First-principles data

crystal	space group	case	method	remark	result
hexagonal BN	-	uniaxially strained by -1.6% along [0001]	rev-vdW-DF2	-	lowest zone-centre optic mode frequency (negative when imaginary) 39.15 cm⁻¹
S1 Se7 Sn4	No. 156	using the W₄SSe₇ cell parameters	PBE+D3(BJ)	-	average nearest-neighbour interatomic distance 2.744 Å; Sn-site bond length averaged over the 6 nearest neighbours 2.827 Å
NiCo3Si8	Cmmm	-	CHGNet 0.3.0 (machine-learned potential)	-	volume per atom 13 Å³ per atom
2H-SiC	P63mc	-0.75% biaxial strain in the (0001) plane	PET-OMat-S (machine-learned potential)	-	lowest zone-centre optic mode frequency (negative when imaginary) 256.5 cm⁻¹
praseodymium manganese titanium oxide (Pr₂MnTiO₆)	No. 225	-	PBEsol+U	not the ground state	magnetic moment 0.9 Bohr magnetons per atom
tantalum cobalt carbide (Ta₇Co₆C₈)	No. 175	-	DFT (PBE)	-	cell length a 9.535 Å; unit-cell parameter c 2.990 Å
C2 Si1 Sn1	No. 156	-	DFT-LDA	-	electron effective mass m* 0.38 m_e
cesium lanthanum chloride (CsLaCl₄)	No. 166	-	SevenNet-0 (machine-learned potential)	-	volume per atom 35 Å³ per atom